- amorphous GeSe2, reaction Se-Se + HBr → Se-Br + H-Se of one molecule with one Se-Se bond, at one 2.35 Å bond picked as typical, with the attacked Se bonded to 1 Se and 1 Ge, and the leaving Se to 1 Se and 1 Ge at an angle of 91° to the bond, with the molecule beside it, before it reacts: r²SCAN+rVV10 (remark: a learned potential made the glass) distance from the attacked Se to the leaving Se 2.35 Å, distance from the attacked Se to the molecule's Br 5.10 Å, distance from the molecule's Br to the transferred H 1.47 Å, distance from the leaving Se to the transferred H 3.44 Å